Computed values

crystal & space group & method & splitting of the top two valence bands [eV] \\
\hline
PrNb3O9 (praseodymium niobium oxide) & P21/c, No. 14 & r²SCAN & 0.00 \\
CsAuSe2 & Cmcm & r²SCAN+rVV10 & 0.09 \\
CaPbCdO2Cl2 & Cm & r²SCAN & 0.69 \\
K2CaZr3O8 (potassium calcium zirconium oxide) & R3m, No. 160 & r²SCAN & 0.00 \\
HgBeTe2 & I-42d & r²SCAN+rVV10 & 0.00 \\
C8H8Cl4N4Pt & Cmce & r²SCAN+rVV10 & 0.00 \\
Cs4Be3O5 (cesium beryllium oxide) & C2/c, No. 15 & r²SCAN & 0.00 \\
CsPbAs (cesium lead arsenide) & R3m, No. 160 & r²SCAN+rVV10 & 0.70 \\
BaNbO3 (barium niobium oxide) & P63/mmc, No. 194 & r²SCAN & 1.27 \\
Mg3Ga2S6 (magnesium gallium sulfide) & R3, No. 146 & r²SCAN & 0.42 \\
C12H19Cl2N3OPd & P-1 & r²SCAN+rVV10 & 0.00 \\
Fr2Al2As2O7 & Imm2, No. 44 & r²SCAN & 0.39 \\
SrTb2O4 (strontium terbium oxide) & Pnma, No. 62 & r²SCAN & 0.00 \\
Cs-Tl-Bi compound Cs2TlBi & P21/m, No. 11 & r²SCAN+rVV10 & 0.04 \\
Ba2NbWN5 (barium niobium tungsten nitride) & Cmc21, No. 36 & r²SCAN & 0.10 \\
C7H10F6O3 & P21 & r²SCAN+rVV10 & 0.00 \\